monoclinic PdCoSi₂ (P2₁) | LAK | density of states N(E) averaged over approximately E_F ± 0.2 eV 0.414 states/eV per atom